Simulation summary

ordered Al<sub>0.25</sub>Ga<sub>0.75</sub>P<sub>0.25</sub>As<sub>0.5</sub>Sb<sub>0.25</sub> (space group P1, no. 1) was studied in SevenNet-0+D3(BJ) (machine-learned potential), where its formation energy from the elements equals -0.30 eV/atom.